Simulation summary

Formula & Case & Functional & Remark & Defect magnetic moment μ in the q = -3 state [Bohr magnetons] \\
\hline
gallium monoarsenide & nearest-neighbor Ga_As–V_As pair & HSE06 & Ga_As–v_As(-3) can rearrange into a lower defect; Ga_As–v_As can rearrange into a lower defect & 0 \\